| compound | space group | theory | excess enthalpy over a mechanical mixture of Pmmn Rb3AuGe4 and Pmmn Cs3AuGe4 [meV/atom] |
|---|---|---|---|
| Au2Rb3Cs3Ge8 | Pmm2, orthorhombic | DFT (PBEsol) | 4.399 |